| Formula | Method | Remark | d_min(Si–Sc), adsorbate Si to surface Sc [Å] | d_min(H–Sc), adsorbate H to surface Sc [Å] | d_min(C–Sc), adsorbate C to surface Sc [Å] | r_max(Si–H), adsorbate-internal bonds [Å] | Internal Si-C bond length of the adsorbate [Å] | Longest carbon-carbon bond length in the adsorbate [Å] |
|---|---|---|---|---|---|---|---|---|
| cyclo[CH(SiH2)CHCHCHCH] adsorbed on Sc/Si-terminated ScSi(010) (axes c < a < b) | rev-vdW-DF2 | the program warned about an electronic state | 2.79 | 2.08 | 2.63 | 1.57 | 1.99 | 1.49 |